DFT results

[r2SCAN] Sc2IrNiPt2 (C2/m) (remark: doubtful: the cell and its end members may not have kept one structure): energy of mixing from Sc2IrNi3 and Sc2IrPt3 in the R-3m structure = -70.04 meV/atom